Simulation summary

GaPd2Zr [P63/mmc, #194]
functional: PBE
ΔE_f: -0.7 eV/atom

BaO4Re [I41/a, #88]
functional: r2SCAN
ΔE_f: -2.4 eV/atom

Fe3PdN [Pm-3m]
functional: r2SCAN
ΔE_f: -0.1 eV/atom

Mn3S2Se [Cmc21, #36]
functional: r2SCAN
ΔE_f: -1.1 eV/atom

AsAuSe4Tl2 [I-42m, #121]
functional: r²SCAN+rVV10
ΔE_f: -0.2 eV/atom

Mn3Te4Zn [I-42m, #121]
functional: r2SCAN
ΔE_f: -0.6 eV/atom

AgMoS4Ti [Imma, #74], no spin
functional: r2SCAN
ΔE_f: -0.8 eV/atom

La3CO2I3 [C2/m]
functional: r²SCAN+rVV10
ΔE_f: -2.4 eV/atom

NaPt2Se3 [P-3m1]
functional: r2SCAN
ΔE_f: -0.7 eV/atom

AuRbTe3Ti [P21/m, #11]
functional: r²SCAN+rVV10
ΔE_f: -0.8 eV/atom

Na3O12V5 [C2/c, #15]
functional: r2SCAN
ΔE_f: -2.5 eV/atom

Cl2ITi [C2/m, #12]
functional: r²SCAN+U
ΔE_f: -1.6 eV/atom

orthorhombic AgCl2Cs
functional: HSE06
ΔE_f: -1.4 eV/atom

CoBr2·2H2O [C2/m]
functional: r²SCAN+U+rVV10
ΔE_f: -1.0 eV/atom

As3Re3Si4 [Im-3m, #229]
functional: PBE
ΔE_f: -0.1 eV/atom

BiKO2 [R-3m, #166]
functional: r2SCAN
ΔE_f: -1.4 eV/atom

Cd2ILa3 [P4/mmm, #123]
functional: PBE
ΔE_f: -0.5 eV/atom

AgF6LiZn [P-31c, #163]
functional: r2SCAN
ΔE_f: -2.1 eV/atom

Ba5PtTl2 [Fmmm]
functional: r2SCAN
ΔE_f: -0.5 eV/atom

GeH2P2 [Fdd2, #43]
functional: r2SCAN
ΔE_f: 0.0 eV/atom

H4LiNi3 [Pm-3m, #221]
functional: r2SCAN
ΔE_f: -0.1 eV/atom

LiMn3S4 [I-42m, #121]
functional: r2SCAN
ΔE_f: -1.1 eV/atom

Cs10Fe2O3Se5 [P-3m1, #164]
functional: r²SCAN+rVV10
ΔE_f: -1.4 eV/atom

B2OsSiTa4 [I4/mcm, #140]
functional: PBE
ΔE_f: -0.6 eV/atom

Fe4Ge4Th3 [I4/mmm, #139]
functional: r2SCAN
ΔE_f: -0.4 eV/atom

Pt3WZn [Imm2, #44], no spin
functional: r2SCAN
ΔE_f: -0.4 eV/atom

O4TiZn2 [P4322, #95]
functional: r2SCAN
ΔE_f: -2.4 eV/atom
observed: formation enthalpy -1649.8 kJ/mol (tetragonal, 298 K)

T1-phase NaNbO3 [Cmcm]
functional: PBE
ΔE_f: -2.5 eV/atom
observed: NaNbO3 (orthorhombic, Pbcm): formation enthalpy -1287 kJ/mol (298 K)

NbSbO4 [Pna21]
functional: r²SCAN+rVV10
ΔE_f: -2.4 eV/atom

CrLiMn3Te5 [C2/m, #12]
functional: r2SCAN
ΔE_f: -0.6 eV/atom

Br6Hg3Y [C2/m, #12]
functional: r²SCAN+rVV10
ΔE_f: -1.1 eV/atom

Ge3Sb3VZr2 [P4/nmm, #129]
functional: r2SCAN
ΔE_f: -0.5 eV/atom